Simulation summary

PBEsol gives HgZn<sub>2</sub>O<sub>3</sub> in Cm, No. 8 an average distance from Hg to its 4 nearest neighbors of 2.231 Å.
r2SCAN gives Mg2Cd2Zn3HgTe8 in Cm an average distance from Hg to its 4 nearest neighbors of 2.838 Å and an average distance from Zn to its 4 nearest neighbors of 2.673 Å.
PBEsol gives cesium tetrachloromercurate in P2<sub>1</sub>, No. 4 an average distance from Hg to its 4 nearest neighbors of 2.499 Å.
PBEsol gives Cd<sub>2</sub>Mg<sub>5</sub>Hg<sub>3</sub>S<sub>8</sub>TeSe in Pm, No. 6 an average distance from Hg to its 4 nearest neighbors of 2.585 Å and an average distance from Mg to its 4 nearest neighbors of 2.516 Å.
PBEsol predicts that Cd2Mg3Hg5S8TeSe in Pm has an average distance from Hg to its 4 nearest neighbors of 2.588 Å and an average distance from Mg to its 4 nearest neighbors of 2.525 Å.
r2SCAN predicts that laffittite (AgHgAsS<sub>3</sub>) has an average distance from Hg to its 4 nearest neighbors of 2.643 Å.
PBEsol gives Hg<sub>2</sub>ZnTe<sub>3</sub> in Cc, No. 9 an average distance from Hg to its 4 nearest neighbors of 2.814 Å.